Calculated properties

compound	case	theory	remark	net areal density of Rh atoms added per cycle at 300 °C [atoms/nm²]	net areal density of Rh atoms added per cycle at 400 °C [atoms/nm²]
thermal ALD of Rh on Rh(111) from Rh(EtCp)(cod), then O2, then NH3	doses: 10 Pa for 2 s then 100 Pa for 10 s then 100 Pa for 10 s, with 5 s purges, cod: 1,5-cyclooctadiene	a mean-field microkinetic model on optB88-vdW//rev-vdW-DF2 (worse than guessing on published processes)	this model missed its lab check; depends on steps whose barriers are unknown; the model has no sink for the precursor's carbon, so any that stays limits growth; self-limited growth	1.4	1.3